- Lu₃O₁₂Sc₃Ta (R3): HSE06 (remark: doubtful: the average over energy may be far from the value at the Fermi level itself, and can even change the other way) density of states within about 0.4 eV of the Fermi energy 0.468 states/eV per atom
- CaF₂ (calcium fluoride) (Fm3̄m): r2SCAN longitudinal sound speed in the polycrystalline material 6.855 km s⁻¹, transverse acoustic velocity v_T in polycrystalline form 3.738 km s⁻¹, elastic-constant Debye temperature T_D 521.3 K [expt.: longitudinal speed of sound 6.68 km/s (fluorite, isotropic polycrystalline average), transverse speed of sound 3.664 km/s (fluorite, 298 K, Hill average of single-crystal constants, pulse ultrasonic), Debye temperature 474 K (fluorite, calorimetric)]